Calculated properties

Formula & Symmetry & System & Theory & Remark & Result \\
\hline
L13 Pt3Cu & - & Co at an interstitial site & r2SCAN meta-GGA & - & binding energy E_b of one inserted Co atom -2.73 eV; lattice volume expansion due to a single cobalt interstitial 14.0 Å^3; net cell magnetic moment change ΔM for one added Co atom 3.33 μB \\
hexagonal V4GaC3 & P63/mmc & Co at an interstitial site & DFT-LDA & - & binding energy E_b of one inserted Co atom -1.82 eV; lattice volume expansion due to a single cobalt interstitial 8.6 Å^3; net cell magnetic moment change ΔM for one added Co atom 0.00 μB \\
tetragonal AgIn3P2Te2 & P-4m2 & Co at an interstitial site & r2SCAN+rVV10 & with one In atom pushed out of its site, may include the filling of a band, with the framework broken & binding energy E_b of one inserted Co atom -1.79 eV \\
orthorhombic La9Ni5O19 & Fmm2 & Co at an interstitial site & r2SCAN+U & with the framework broken & binding energy E_b of one inserted Co atom 1.26 eV \\
hexagonal YHf3N4 & P63/mmc & Co at an interstitial site & r2SCAN meta-GGA & - & binding energy E_b of one inserted Co atom -5.52 eV; lattice volume expansion due to a single cobalt interstitial 16.1 Å^3; net cell magnetic moment change ΔM for one added Co atom 0.00 μB \\
orthorhombic FeIr2 & Immm & Co at an interstitial site & r2SCAN meta-GGA & - & binding energy E_b of one inserted Co atom -3.69 eV; lattice volume expansion due to a single cobalt interstitial 14.9 Å^3; net cell magnetic moment change ΔM for one added Co atom 3.53 μB \\
Pd5Al2Si & Pbam & interstitial Co & r2SCAN meta-GGA & for that concentration alone, with the framework broken & binding energy E_b of one inserted Co atom -2.36 eV \\
Ca2SnO4 & Pbam & interstitial Co & r2SCAN meta-GGA & with the framework broken & binding energy E_b of one inserted Co atom -3.92 eV \\